We ran DFT (r2SCAN) on Al3PAs2 (#164) and found that its bulk modulus is 97 GPa.

We ran DFT (PBEsol) on AuAg2 (#71) and found that its bulk modulus is 137 GPa.

We ran MACE-MPA-0 (machine-learned potential) on Mn2Fe3Al4 (P-3m1) and found that its bulk modulus is 129 GPa.

When Sn2PtS6 (P-3m1) is calculated with rev-vdW-DF2, the bulk modulus is 40 GPa.

We ran DFT (PBEsol) on W2RuNi (P4/mmm) and found that its bulk modulus is 310 GPa.

We ran MACE-MPA-0 (machine-learned potential) on CsRbLi2Cd2Te4 (#21) and found that its bulk modulus is 16 GPa.

When CoPt3 (Pm-3m) is calculated with DFT (PBEsol), the bulk modulus is 266 GPa.

When Ru2FeAl (#225) is calculated with DFT (r2SCAN) (remark: not the ground state), the bulk modulus is 233 GPa.

We ran PET-OMat-S+D3(BJ) (machine-learned potential) on NaCuHgSiS4 (#82) and found that its bulk modulus is 58 GPa.

When Ba2Cu2Cd2Te5 (C2/m) is calculated with SevenNet-0 (machine-learned potential), the bulk modulus is 31 GPa.

When CeCu2BiO2Se2 (#99) is calculated with MACE-MPA-0 (machine-learned potential), the bulk modulus is 65 GPa.

When Ti2MoCo6Ni3 (#160) is calculated with SevenNet-l3i5 (machine-learned potential), the bulk modulus is 191 GPa.